an independent-particle absorption spectrum (r2SCAN+rVV10, shifted to HSE06's gap) predicts that Ba2Mg3SiAs2 in P6_3/mmc has a photovoltaic efficiency limit for an absorber thickness of 50 nm of 10.0 %, an optical anisotropy Δn (589 nm) of 1.106, a real part of the complex refractive index at 589 nm of 3.12 and a theoretical energy of the absorption threshold above the fundamental gap of 0.61 eV.